r2SCAN+rVV10 predicts that the reaction SiH2Cl* → SiH2* + Cl* (further dissociation; following SiH2Cl2 → SiH2Cl* + Cl*; the grafted Si is bonded to three Rh of the surface) on clean rhodium (111) surface (lateral cell area of 0.99 nm²) (remark: r2SCAN+rVV10's magnetism here may be an artefact) has a Bader charge of the reacting Rh atom at the transition state of -0.35 e, a Bader charge of the reacting Si atom at the transition state of 1.74 e and a Bader charge of the reacting Cl atom at the transition state of -0.49 e.